Computed values

NbScSi (space group P4/nmm)
functional: MVS
calculated energy gap: 0.00 eV

HgMnK$_{2}$Cl$_{6}$(110) surface (space group P-1), t$_{film}$ = 7.2 Å
functional: r2SCAN+rVV10
remark: not the ground state; doubtful: the cells may differ in a second way, such as a distortion that only some of them made, so their differences needn't come from the stated change
calculated energy gap: 2.74 eV

VZrO$_{4}$F (space group C2/m)
functional: mTASK
calculated energy gap: 3.72 eV

PbAl2TiO6 (space group C2/c), (001) surface, 11.1 Å film
functional: HSEsol+SOC
calculated energy gap: 3.94 eV